DFT results

DFT-r2SCAN predicts that Al on Hf's site next to Ti on Hf's site in monoclinic HfO2 (P21/c) (charge -1, atom: O with 1 Al at 1.85 Å, 1 Ti at 2.01 Å and 1 Hf at 2.04 Å, 1.8 Å from the defect) has a Bader charge of O (ground state) of -1.33 e and a change in the Bader charge of O (from the perfect crystal) of -0.04 e.